(11-23) rhombohedral Ti$_2$TaMo$_2$ surface in R-3m / DFT-r2SCAN / vacuum work function 3.68 eV
(100) monoclinic Mg$_4$Ir$_2$B$_3$ surface in C2/m / DFT-r2SCAN / vacuum work function 3.21 eV
(111) tetragonal Pd$_4$CdSi$_2$ surface in P4$_2$/mnm / DFT-r2SCAN / vacuum work function 4.58 eV
RaY₂O₂ (103) surface in I4/mmm / r²SCAN+rVV10 / vacuum work function 2.72 eV
(10-1) monoclinic Hf$_2$NiP surface in P2$_1$/m, NM calculation / DFT-r2SCAN / vacuum work function 4.15 eV
Nb3Si in I-4, (130) surface / DFT-r2SCAN / vacuum work function 4.09 eV
ZrZnAl2 in P4/mmm, (212) surface / r²SCAN+rVV10 / vacuum work function 4.18 eV
SrGaP in Pnma, (001) surface / DFT-r2SCAN / vacuum work function 3.57 eV